First-principles data

TiPd2Cu (#139) by DFT-r2SCAN -> bulk modulus B 186 GPa
MgFeTi(PO4)3 (R3c) by r2SCAN+U -> bulk modulus B 138 GPa
CaCu2O2 (#141) by DFT-r2SCAN -> bulk modulus B 92 GPa
ZrB (R-3m) by DFT-PBEsol -> bulk modulus B 160 GPa